First-principles data

Interstitial B (Bᵢ) diffusion in Fe in Im3̄m (ferromagnetically ordered) was studied in RPBE + harmonic transition-state theory (remark: this method missed its lab check on diffusivities; most of the impurity would be trapped at vacancies, so a measured diffusivity would be lower), where its common logarithm of the diffusion constant in m² s⁻¹ at 100 °C equals -15.7, its common logarithm of the diffusion constant in m² s⁻¹ at 400 °C equals -11.7, its common logarithm of the diffusion constant in m² s⁻¹ at 800 °C equals -9.8, its activation energy for diffusion from the Arrhenius slope at 400 °C equals 0.67 eV and its log10 of the diffusion pre-exponential factor D0 (m²/s) at 400 °C equals -6.7.
Within r2SCAN + harmonic transition-state theory, N migration by the interstitial mechanism in W2C in P-31m (at rest N takes a site of C and pushes that atom out, in the slowest direction, along [001]) (remark: not checked against measurements; the lowest interstitial has a host atom off its site, which may take a high barrier to reach; in the undisturbed crystal it would dissolve less, bind to vacancies more strongly and perhaps move faster; one saddle of the network is mostly a move of host atoms, with an assumed prefactor; most of the impurity would be trapped at vacancies, so a measured diffusivity would be lower; reaching this path from the most stable site may cost more) is found to have a common logarithm of the diffusion constant in m² s⁻¹ at 100 °C of -34.0, a common logarithm of the diffusion constant in m² s⁻¹ at 400 °C of -22.0, a common logarithm of the diffusion constant in m² s⁻¹ at 800 °C of -16.5, an activation energy for diffusion from the Arrhenius slope at 400 °C of 1.98 eV and a log10 of the diffusion pre-exponential factor D0 (m²/s) at 400 °C of -7.2.